Computed values

compound  symmetry  theory  formation energy [eV per atom]
tetragonal Tl2CdGeTe4  I-42m  HSE06 hybrid DFT  -0.34
Na4HgP2  R-3m  r2SCAN+rVV10  -0.45